a-In–Ga–Zn–O with cation ratio In:Ga:Zn = 2:3:1, O atom (bonded to 2 Ga and 1 Zn at 1.83 to 1.91 Å), pristine, quenched model 6 | DFT-r2SCAN (remark: such values missed their lab check; a learned potential made the glass) | electric quadrupole coupling constant C_Q of the O-17 nucleus: 5.84 MHz | EFG asymmetry parameter η: 0.57
amorphous GaZnO_x (Ga/Zn = 1/1), O atom (bonded to 2 Ga and 1 Zn; 3.20 Å from the defect) at an O vacancy (charge 0; the missing O was bonded to 2 Ga and 1 Zn; nearest metals Ga at 1.6 Å, Zn at 1.7 Å, Ga at 2.8 Å, Zn at 3.0 Å and Ga at 3.2 Å) | HSE06 on r2SCAN geometries (remark: such values missed their lab check; a learned potential made the glass) | electric quadrupole coupling constant C_Q of the O-17 nucleus: 5.65 MHz
amorphous InZnO_x (In/Zn = 1/5), O atom (bonded to 4 Zn; 3.00 Å from the defect) at an O vacancy holding two H (charge +2; as one H on metal and a hydroxyl; the missing O was bonded to 4 Zn; nearest metals Zn at 1.9 Å, Zn at 2.0 Å, Zn at 2.2 Å, Zn at 2.4 Å and Zn at 2.7 Å) | HSE06 on r2SCAN geometries (remark: such values missed their lab check; a learned potential made the glass) | electric quadrupole coupling constant C_Q of the O-17 nucleus: -3.58 MHz
amorphous In-Ga-Zn oxide (In:Ga:Zn = 1:4:1), O atom (bonded to 2 Ga and 1 Zn; 2.85 Å from the defect) at an O vacancy holding one H (charge -1; as H on metal; the missing O was bonded to 1 In and 2 Ga; nearest metals In at 1.7 Å, Ga at 1.9 Å, Ga at 1.9 Å, Ga at 3.2 Å and Ga at 3.6 Å) | HSE06 on r2SCAN geometries (remark: such values missed their lab check; a learned potential made the glass; metals trap two of the electrons, and in HSE06 such forms are almost never as stable as charge +1; the sign means little, as η is near 1) | electric quadrupole coupling constant C_Q of the O-17 nucleus: -5.04 MHz
amorphous InZnO_x (In/Zn = 5/1), O atom (bonded to 4 In at 2.14 to 2.19 Å), pristine, quenched model 5 | DFT-r2SCAN (remark: such values missed their lab check; a learned potential made the glass) | electric quadrupole coupling constant C_Q of the O-17 nucleus: 1.46 MHz | EFG asymmetry parameter η: 0.74
a-In–Ga–Zn–O with cation ratio In:Ga:Zn = 1:3:6, O atom (bonded to 1 In, 1 Ga and 1 Zn; 2.95 Å from the defect) at an O vacancy holding two H (charge 0; as two H on metals; the missing O was bonded to 3 In and 1 Zn; nearest metals Zn at 2.3 Å, In at 2.3 Å, In at 2.4 Å, In at 2.5 Å and In at 3.0 Å) | LAK on r2SCAN geometries (remark: such values missed their lab check; a learned potential made the glass) | electric quadrupole coupling constant C_Q of the O-17 nucleus: 4.53 MHz
amorphous GaZnO_x (Ga/Zn = 2/1), O atom (bonded to 2 Ga and 1 Zn; 2.48 Å from the defect) at an O vacancy holding two H (charge +2; as one H on metal and a hydroxyl; the missing O was bonded to 2 Ga and 1 Zn; nearest metals Ga at 1.7 Å, Zn at 2.0 Å, Ga at 2.5 Å, Zn at 2.9 Å and Ga at 3.1 Å) | DFT-r2SCAN (remark: such values missed their lab check; a learned potential made the glass; includes a lasting rearrangement of the glass) | electric quadrupole coupling constant C_Q of the O-17 nucleus: 5.54 MHz | EFG asymmetry parameter η: 0.15
amorphous InGaO_x (In/Ga = 1/2), O atom (bonded to 3 Ga; 3.38 Å from the defect) at an O vacancy (charge +2; the missing O was bonded to 3 Ga; nearest metals Ga at 1.8 Å, Ga at 2.1 Å, Ga at 2.8 Å, In at 3.1 Å and Ga at 3.5 Å) | DFT-r2SCAN (remark: such values missed their lab check; a learned potential made the glass) | electric quadrupole coupling constant C_Q of the O-17 nucleus: 6.19 MHz | EFG asymmetry parameter η: 0.37
a-In–Ga–Zn–O with cation ratio In:Ga:Zn = 10:1:1, O atom (bonded to 4 In at 2.07 to 2.24 Å), pristine, quenched model 7 | DFT-r2SCAN (remark: such values missed their lab check; a learned potential made the glass) | electric quadrupole coupling constant C_Q of the O-17 nucleus: 2.20 MHz | EFG asymmetry parameter η: 0.63
amorphous In-Ga oxide (In:Ga = 2:1), O atom (bonded to 2 In and 1 Ga; 2.59 Å from the defect) at an O vacancy holding one H (charge +1; as H on metal; the missing O was bonded to 2 In and 1 Ga; nearest metals Ga at 1.9 Å, In at 2.1 Å, In at 2.4 Å, Ga at 3.0 Å and In at 3.1 Å) | DFT-r2SCAN (remark: such values missed their lab check; a learned potential made the glass) | electric quadrupole coupling constant C_Q of the O-17 nucleus: 2.91 MHz | EFG asymmetry parameter η: 0.29
amorphous InGaO_x (In/Ga = 1/5), O atom (bonded to 1 In and 3 Ga at 1.98 to 2.28 Å), pristine, quenched model 7 | HSE06 on r2SCAN geometries (remark: such values missed their lab check; a learned potential made the glass) | electric quadrupole coupling constant C_Q of the O-17 nucleus: -2.54 MHz
amorphous InZnO_x (In/Zn = 2/1), O atom (bonded to 4 In; 2.95 Å from the defect) at an O vacancy with one H 2.5 Å away (charge -1; as H on metal; the missing O was bonded to 4 In; the metals nearest to the vacant site are In at 1.6 Å, In at 1.9 Å, In at 2.4 Å, In at 2.6 Å and Zn at 3.6 Å) | LAK on r2SCAN geometries (remark: such values missed their lab check; a learned potential made the glass; it may ionize in a larger cell; metals trap two of the electrons, and in HSE06 such forms are almost never as stable as charge +1) | electric quadrupole coupling constant C_Q of the O-17 nucleus: -2.39 MHz
a-In–Ga–Zn–O with cation ratio In:Ga:Zn = 3:2:1, O atom (bonded to 3 In and 1 Zn; 2.55 Å from the defect) at an O vacancy holding one H (charge +1; as H on metal; the missing O was bonded to 2 In and 1 Ga; nearest metals In at 1.9 Å, In at 2.1 Å, Ga at 2.7 Å, Ga at 3.1 Å and Ga at 3.4 Å) | DFT-r2SCAN (remark: such values missed their lab check; a learned potential made the glass; the sign means little, as η is near 1) | electric quadrupole coupling constant C_Q of the O-17 nucleus: -2.19 MHz | EFG asymmetry parameter η: 0.94
a-Ga2O3, O atom (bonded to 3 Ga; 3.94 Å from the defect) at interstitial H (charge -1; as a hydroxyl; nearest metals Ga at 2.5 Å, Ga at 2.6 Å, Ga at 3.1 Å, Ga at 3.1 Å and Ga at 3.2 Å) | DFT-r2SCAN (remark: such values missed their lab check; a learned potential made the glass; metals trap two of the electrons; includes a lasting rearrangement of the glass) | electric quadrupole coupling constant C_Q of the O-17 nucleus: 5.77 MHz | EFG asymmetry parameter η: 0.43
amorphous InZnO_x (In/Zn = 1/1), O atom (bonded to 4 In; 3.13 Å from the defect) at an O vacancy (charge 0; the missing O was bonded to 3 In; nearest metals In at 2.0 Å, In at 2.3 Å, In at 2.6 Å, Zn at 3.2 Å and Zn at 3.3 Å) | DFT-r2SCAN (remark: such values missed their lab check; a learned potential made the glass; it may ionize in a larger cell) | electric quadrupole coupling constant C_Q of the O-17 nucleus: -2.74 MHz | EFG asymmetry parameter η: 0.85
a-In–Ga–Zn–O with cation ratio In:Ga:Zn = 2:1:2, O atom (bonded to 1 Ga and 2 Zn; 2.77 Å from the defect) at interstitial H (charge -1; as H on metal; nearest metals Zn at 1.6 Å, Ga at 2.9 Å, In at 3.0 Å, Zn at 3.0 Å and In at 3.5 Å) | DFT-r2SCAN (remark: such values missed their lab check; a learned potential made the glass; usually not the lowest form at this charge) | electric quadrupole coupling constant C_Q of the O-17 nucleus: 5.06 MHz | EFG asymmetry parameter η: 0.43
a-In–Ga–Zn–O with cation ratio In:Ga:Zn = 1:2:1, O atom (bonded to 2 In and 2 Ga; 2.39 Å from the defect) at an O vacancy with one H 3.5 Å away (charge -1; as H on metal; the missing O was bonded to 1 In and 2 Ga; the metals nearest to the vacant site are In at 1.5 Å, Ga at 1.7 Å, In at 2.6 Å, Ga at 2.9 Å and Ga at 3.2 Å) | LAK on r2SCAN geometries (remark: such values missed their lab check; a learned potential made the glass; metals trap two of the electrons, and in HSE06 such forms are almost never as stable as charge +1) | electric quadrupole coupling constant C_Q of the O-17 nucleus: 2.80 MHz
amorphous GaZnO_x (Ga/Zn = 5/1), O atom (bonded to 2 Ga and 1 Zn; 3.86 Å from the defect) at an O vacancy with one H 3.9 Å away (charge +1; as H on metal; the missing O was bonded to 3 Ga; the metals nearest to the vacant site are Ga at 1.8 Å, Ga at 2.1 Å, Ga at 2.4 Å, Ga at 2.9 Å and Ga at 3.2 Å) | DFT-r2SCAN (remark: such values missed their lab check; a learned potential made the glass; the sign means little, as η is near 1) | electric quadrupole coupling constant C_Q of the O-17 nucleus: -5.14 MHz | EFG asymmetry parameter η: 0.98
a-InGaZnO4, O atom (bonded to 2 In and 1 Ga; 3.67 Å from the defect) at interstitial H (charge -1; as a hydroxyl; nearest metals Ga at 2.6 Å, Ga at 2.7 Å, In at 2.9 Å, Ga at 3.0 Å and Ga at 3.4 Å) | LAK on r2SCAN geometries (remark: such values missed their lab check; a learned potential made the glass; metals trap two of the electrons, and in HSE06 such forms are almost never as stable as charge +1; includes a lasting rearrangement of the glass) | electric quadrupole coupling constant C_Q of the O-17 nucleus: 4.68 MHz
a-In–Ga–Zn–O with cation ratio In:Ga:Zn = 5:1:3, O atom (bonded to 2 In and 1 Ga; 3.51 Å from the defect) at interstitial H (charge +1; as a hydroxyl; nearest metals In at 2.5 Å, Ga at 2.5 Å, Zn at 2.9 Å, In at 2.9 Å and In at 3.1 Å) | LAK on r2SCAN geometries (remark: such values missed their lab check; a learned potential made the glass; includes a lasting rearrangement of the glass) | electric quadrupole coupling constant C_Q of the O-17 nucleus: 4.71 MHz
a-In2O3, O atom (bonded to 4 In at 2.09 to 2.32 Å), pristine, quenched model 6 | DFT-r2SCAN (remark: such values missed their lab check; a learned potential made the glass) | electric quadrupole coupling constant C_Q of the O-17 nucleus: 5.08 MHz | EFG asymmetry parameter η: 0.66
a-In–Ga–Zn–O with cation ratio In:Ga:Zn = 2:1:3, O atom (bonded to 3 In and 1 Zn; 3.07 Å from the defect) at an O vacancy (charge +2; the missing O was bonded to 2 In and 2 Zn; nearest metals Zn at 1.8 Å, In at 2.6 Å, Zn at 2.6 Å, In at 2.7 Å and In at 3.4 Å) | HSE06 on r2SCAN geometries (remark: such values missed their lab check; a learned potential made the glass; includes a lasting rearrangement of the glass) | electric quadrupole coupling constant C_Q of the O-17 nucleus: -2.83 MHz
a-In–Ga–Zn–O with cation ratio In:Ga:Zn = 5:1:6, O atom (bonded to 3 In; 3.99 Å from the defect) at interstitial H (charge -1; as a hydroxyl; nearest metals Zn at 2.2 Å, Zn at 2.4 Å, In at 2.5 Å, Zn at 2.7 Å and In at 2.7 Å) | DFT-r2SCAN (remark: such values missed their lab check; a learned potential made the glass; it may ionize in a larger cell; metals trap two of the electrons, and in HSE06 such forms are almost never as stable as charge +1) | electric quadrupole coupling constant C_Q of the O-17 nucleus: 5.38 MHz | EFG asymmetry parameter η: 0.30
amorphous In-Ga-Zn oxide (In:Ga:Zn = 4:2:3), O atom (bonded to 1 In, 1 Ga and 1 Zn; to 2 In and 1 Ga without the defect; 3.21 Å from the defect) at interstitial H (charge -1; as a hydroxyl; nearest metals Zn at 2.4 Å, In at 2.7 Å, In at 2.8 Å, In at 2.8 Å and Ga at 3.4 Å) | LAK on r2SCAN geometries (remark: such values missed their lab check; a learned potential made the glass; it may ionize in a larger cell; metals trap two of the electrons, and in HSE06 such forms are almost never as stable as charge +1; includes a lasting rearrangement of the glass; the sign means little, as η is near 1) | electric quadrupole coupling constant C_Q of the O-17 nucleus: -3.69 MHz